LAK gives NbWS2TeSe (space group Pm) (remark: doubtful: it includes the strain energy of another functional's geometry) a formation energy referenced to the R3m phases of WNbS2Se2 and WNbS2Te2 of -5.487 meV per atom.
OFR2 predicts that Nb2W2S4TeSe3 (space group Pm) (remark: doubtful: it includes the strain energy of another functional's geometry) has a formation energy referenced to the R3m phases of WNbS2Se2 and WNbS2Te2 of 0.487 meV per atom.